First-principles data

PET-MAD-S 1.6+D3(BJ) (machine-learned potential) predicts that a nanosheet of Sb2Te3 (antimony telluride) in R-3m (2 layers thick) has a cleavage energy of 0.37 J/m2.